[a photodiode's simulation (drift-diffusion, with HSE06's gap and AMSET on r²SCAN's bands)] antimony selenobromide (space group Pnma): photodiode f_3dB = 1.18 GHz, bandwidth × quantum efficiency = 1.18 GHz, photodiode saturation current density = 374.2 A/cm², QE (λ = 355 nm) = 100 %